Compound  Symmetry  Case  Theory  Remark  Energy of formation [eV]
tetragonal Ca2Cu3ZnGe4  P-4m2  neutral Ge-on-Cu antisite defect (5-fold site), 30-atom host supercell, chemical potentials taken from the elemental phases  HSE06  doubtful: it includes the strain energy of another functional's geometry  0.53